cubic perovskite RbCaH3 was studied in G0W0 with the Bethe-Salpeter equation (from r2SCAN), where its calculated optical band gap (G0W0-BSE) equals 5.39 eV, its lowest zero-momentum exciton energy EX (G0W0/BSE) equals 5.40 eV and its calculated excitonic binding energy entering the optical bandgap equals 0.81 eV.